Computed values

## ZrSi (010)/BaAgP (0001)
r2SCAN+rVV10 with HSE06 band edges results
remark: this method failed a lab check: a barrier's change between two metals on one substrate
n-type Schottky barrier: 0.943 eV
p-type Schottky barrier: -0.208 eV